First-principles data

According to HSE06 + Boltzmann transport with a constant mean free path, orthorhombic V2B3 (Cmcm, no. 63) (r2SCAN-optimized geometry with lattice parameters c < a < b) (remark: the same calculation in r2SCAN missed its lab check; the mean Hall coefficient's sign depends on the scattering that is assumed) has an ordinary weak-field Hall coefficient at 295 K (negative if electron-like) (field along a) of 0.405 ×10⁻¹⁰ m³/C, an ordinary weak-field Hall coefficient at 295 K (negative if electron-like) (field along b) of 0.789 ×10⁻¹⁰ m³/C, an ordinary weak-field Hall coefficient at 295 K (negative if electron-like) (field along c) of 1.85 ×10⁻¹⁰ m³/C and an ordinary weak-field Hall coefficient at 295 K (negative if electron-like) (averaged over directions) of 1.01 ×10⁻¹⁰ m³/C.
At the PBEsol + Boltzmann transport with a constant mean free path level, orthorhombic LuCoGe2 (Cmcm, no. 63) (DFT-r2SCAN optimised structure, a0 < c0 < b0) (remark: the same calculation in r2SCAN missed its lab check; so anisotropic that a polycrystal's value can lie far from the mean) shows an ordinary weak-field Hall coefficient at 295 K (negative if electron-like) (field along a) of 2.48 ×10⁻¹⁰ m³/C, an ordinary weak-field Hall coefficient at 295 K (negative if electron-like) (field along b) of -0.145 ×10⁻¹⁰ m³/C, an ordinary weak-field Hall coefficient at 295 K (negative if electron-like) (field along c) of 2.59 ×10⁻¹⁰ m³/C and an ordinary weak-field Hall coefficient at 295 K (negative if electron-like) (averaged over directions) of 1.64 ×10⁻¹⁰ m³/C.
At the r²SCAN + spin-orbit coupling + Boltzmann transport with a constant relaxation time level, monoclinic Pd2PbBi (Cm, no. 8) (r2SCAN-optimized geometry with lattice parameters c < a < b) (remark: the same calculation in r2SCAN missed its lab check on Hall coefficients for a constant mean free path; the mean Hall coefficient's sign depends on the scattering that is assumed) shows an ordinary weak-field Hall coefficient at 295 K (negative if electron-like) (averaged over directions) of -0.475 ×10⁻¹⁰ m³/C.
According to HSE06 + Boltzmann transport with a constant mean free path, hexagonal LuRu3B2 (P6/mmm, no. 191) (r²SCAN geometry) (remark: the same calculation in r2SCAN missed its lab check) has an ordinary weak-field Hall coefficient at 295 K (negative if electron-like) (field along a) of 0.943 ×10⁻¹⁰ m³/C, an ordinary weak-field Hall coefficient at 295 K (negative if electron-like) (field along c) of 2.16 ×10⁻¹⁰ m³/C and an ordinary weak-field Hall coefficient at 295 K (negative if electron-like) (averaged over directions) of 1.35 ×10⁻¹⁰ m³/C.
At the HSE06 + Boltzmann transport with a constant relaxation time level, hexagonal Zr5Pt3 (P6_3/mcm, no. 193) (r²SCAN geometry) (remark: the same calculation in r2SCAN missed its lab check on Hall coefficients for a constant mean free path; may not be converged; so anisotropic that a polycrystal's value can lie far from the mean) shows an ordinary weak-field Hall coefficient at 295 K (negative if electron-like) (field along a) of 0.461 ×10⁻¹⁰ m³/C, an ordinary weak-field Hall coefficient at 295 K (negative if electron-like) (field along c) of -14.8 ×10⁻¹⁰ m³/C and an ordinary weak-field Hall coefficient at 295 K (negative if electron-like) (averaged over directions) of -4.62 ×10⁻¹⁰ m³/C.
According to r²SCAN + spin-orbit coupling + Boltzmann transport with a constant mean free path, trigonal LaAl2Ge2 (P-3m1, no. 164) (r²SCAN geometry) (remark: the same calculation in r2SCAN missed its lab check; so anisotropic that a polycrystal's value can lie far from the mean) has an ordinary weak-field Hall coefficient at 295 K (negative if electron-like) (field along a) of -7.58 ×10⁻¹⁰ m³/C, an ordinary weak-field Hall coefficient at 295 K (negative if electron-like) (field along c) of -2.03 ×10⁻¹⁰ m³/C and an ordinary weak-field Hall coefficient at 295 K (negative if electron-like) (averaged over directions) of -5.73 ×10⁻¹⁰ m³/C.
At the PBEsol + Boltzmann transport with a constant relaxation time level, cubic LuRu (Pm-3m, no. 221) (r²SCAN geometry) (remark: the same calculation in r2SCAN missed its lab check on Hall coefficients for a constant mean free path) shows an ordinary weak-field Hall coefficient at 295 K (negative if electron-like) of 0.444 ×10⁻¹⁰ m³/C.
At the HSE06 + Boltzmann transport with a constant relaxation time level, hexagonal NiPdP (P-62m, no. 189) (r²SCAN geometry) (remark: the same calculation in r2SCAN missed its lab check on Hall coefficients for a constant mean free path; a component's sign depends on the scattering that is assumed) shows an ordinary weak-field Hall coefficient at 295 K (negative if electron-like) (field along a) of 3.01 ×10⁻¹⁰ m³/C, an ordinary weak-field Hall coefficient at 295 K (negative if electron-like) (field along c) of -2.66 ×10⁻¹⁰ m³/C and an ordinary weak-field Hall coefficient at 295 K (negative if electron-like) (averaged over directions) of 1.12 ×10⁻¹⁰ m³/C.
At the r²SCAN + Boltzmann transport with a constant relaxation time level, monoclinic ZrTiTe4 (P2/m, no. 10) (r²SCAN geometry, b < c < a setting) (remark: this method missed its lab check on Hall coefficients for a constant mean free path; without dispersion, so weakly bound layers or chains may lie too far apart; so anisotropic that a polycrystal's value can lie far from the mean) shows an ordinary weak-field Hall coefficient at 295 K (negative if electron-like) (averaged over directions) of -2.97 ×10⁻¹⁰ m³/C.
According to HSE06 + Boltzmann transport with a constant mean free path, orthorhombic LaAu (Pnma, no. 62) (r²SCAN geometry, b < c < a setting) (remark: the same calculation in r2SCAN missed its lab check; a component's sign depends on the scattering that is assumed) has an ordinary weak-field Hall coefficient at 295 K (negative if electron-like) (field along a) of -2.46 ×10⁻¹⁰ m³/C, an ordinary weak-field Hall coefficient at 295 K (negative if electron-like) (field along b) of -2.11 ×10⁻¹⁰ m³/C, an ordinary weak-field Hall coefficient at 295 K (negative if electron-like) (field along c) of -7.54 ×10⁻¹⁰ m³/C and an ordinary weak-field Hall coefficient at 295 K (negative if electron-like) (averaged over directions) of -4.04 ×10⁻¹⁰ m³/C.
At the r²SCAN + Boltzmann transport with a constant mean free path level, La2B3Br (P-6m2) (r2SCAN structure) (remark: this method missed its lab check; the mean Hall coefficient's sign depends on the scattering that is assumed; the bands' parts of the mean Hall coefficient nearly cancel, so unequal scattering could change even its sign) shows an ordinary weak-field Hall coefficient at 295 K (negative if electron-like) (field along a) of -8.33 ×10⁻¹⁰ m³/C, an ordinary weak-field Hall coefficient at 295 K (negative if electron-like) (field along c) of 1.48 ×10⁻¹⁰ m³/C and an ordinary weak-field Hall coefficient at 295 K (negative if electron-like) (averaged over directions) of -5.06 ×10⁻¹⁰ m³/C.
According to r²SCAN + Boltzmann transport with a constant mean free path, orthorhombic trinickel boride (Ni3B) (Pnma, no. 62) (r2SCAN-optimized geometry with lattice parameters c < a < b) (remark: this method missed its lab check; a component's sign depends on the scattering that is assumed; the bands' parts of the mean Hall coefficient nearly cancel, so unequal scattering could change even its sign) has an ordinary weak-field Hall coefficient at 295 K (negative if electron-like) (field along a) of 0.179 ×10⁻¹⁰ m³/C, an ordinary weak-field Hall coefficient at 295 K (negative if electron-like) (field along b) of 0.075 ×10⁻¹⁰ m³/C, an ordinary weak-field Hall coefficient at 295 K (negative if electron-like) (field along c) of -2.17 ×10⁻¹⁰ m³/C and an ordinary weak-field Hall coefficient at 295 K (negative if electron-like) (averaged over directions) of -0.637 ×10⁻¹⁰ m³/C.
According to PBEsol + Boltzmann transport with a constant mean free path, Heusler ScAu2In (r²SCAN geometry) (remark: the same calculation in r2SCAN missed its lab check; the mean Hall coefficient's sign depends on the scattering that is assumed) has an ordinary weak-field Hall coefficient at 295 K (negative if electron-like) of 1.08 ×10⁻¹⁰ m³/C.
According to PBEsol + Boltzmann transport with a constant mean free path, beta-tantalum heminitride (r²SCAN geometry) (remark: the same calculation in r2SCAN missed its lab check; so anisotropic that a polycrystal's value can lie far from the mean) has an ordinary weak-field Hall coefficient at 295 K (negative if electron-like) (field along a) of -0.697 ×10⁻¹⁰ m³/C, an ordinary weak-field Hall coefficient at 295 K (negative if electron-like) (field along c) of 0.308 ×10⁻¹⁰ m³/C and an ordinary weak-field Hall coefficient at 295 K (negative if electron-like) (averaged over directions) of -0.362 ×10⁻¹⁰ m³/C.
According to LAK + Boltzmann transport with a constant mean free path, tetragonal CaNiGeH (P4/nmm, no. 129) (r²SCAN geometry) (remark: the same calculation in r2SCAN missed its lab check; so anisotropic that a polycrystal's value can lie far from the mean) has an ordinary weak-field Hall coefficient at 295 K (negative if electron-like) (field along a) of 5.30 ×10⁻¹⁰ m³/C, an ordinary weak-field Hall coefficient at 295 K (negative if electron-like) (field along c) of -0.800 ×10⁻¹⁰ m³/C and an ordinary weak-field Hall coefficient at 295 K (negative if electron-like) (averaged over directions) of 3.27 ×10⁻¹⁰ m³/C.
According to PBEsol + Boltzmann transport with a constant mean free path, orthorhombic LuPt (Pnma, no. 62) (r²SCAN geometry, b < c < a setting) (remark: the same calculation in r2SCAN missed its lab check; a component's sign depends on the scattering that is assumed) has an ordinary weak-field Hall coefficient at 295 K (negative if electron-like) (field along a) of -1.17 ×10⁻¹⁰ m³/C, an ordinary weak-field Hall coefficient at 295 K (negative if electron-like) (field along b) of -0.018 ×10⁻¹⁰ m³/C, an ordinary weak-field Hall coefficient at 295 K (negative if electron-like) (field along c) of 1.16 ×10⁻¹⁰ m³/C and an ordinary weak-field Hall coefficient at 295 K (negative if electron-like) (averaged over directions) of -0.009 ×10⁻¹⁰ m³/C.